DFT results

BaSrSb3 (Pnna), (101) surface plane / RPBE (remark: on (101), N next to Ba and Sr, H to Sb and Sr) / activation barrier Ea for dissociating gaseous NH3 on the surface, calculated with the RPBE functional 0.78 eV / dissociation barrier of adsorbed NH3 (RPBE) 1.38 eV / DFT-RPBE transition state energy for dissociative chemisorption of NH3 0.784 eV
DyCuSi (P6_3/mmc), (10-12) surface plane / RPBE (remark: on (10−12), N next to Dy, H to Dy and Si) / activation barrier Ea for dissociating gaseous NH3 on the surface, calculated with the RPBE functional 0.26 eV / dissociation barrier of adsorbed NH3 (RPBE) 1.03 eV / DFT-RPBE transition state energy for dissociative chemisorption of NH3 0.258 eV